Compound	Symmetry	Case	Method	Result
LiMnCo$_2$	Fm$\bar{3}$m, No. 225	-	r2SCAN	density 6.64 g/cm³; cohesive energy 3.29 eV/atom; states at Fermi level 0.91 per eV per atom
LuSBr	Pmmn	-	PBE	energy of formation -2.0 eV/atom
Cs$_3$RbTe	Pm$\bar{3}$m, No. 221	non-spin-polarized	PBE	volume 86 Å³/atom
Hf6NiAs2	P-62m	-	r2SCAN	energy of formation -0.7 eV/atom